HfMnCuP [I41/amd] was studied in GGA-PBE, where its volume equals 14.2 Å³ per atom.
Within PBE+D3(BJ), Cd2SnZnO4 [Pmm2] (-0.5% uniaxial strain parallel to [001]) is found to have a volume of 15.6 Å³ per atom.